Computed values

| formula | method | remark | B-H distance in the transition state (breaking bond) [Å] | net Bader charge on the adsorbate in the transition state [e] | zero-point correction to the forward barrier [eV] |
|---|---|---|---|---|---|
| the reaction BHOC(CH3)(CHC(CH3)(O))* → BOC(CH3)(CHC(CH3)(O))* + H* on Pt(111) | rev-vdW-DF2 | the saddle has no imaginary mode on a rigid slab | 1.28 | 0.21 | -0.06 |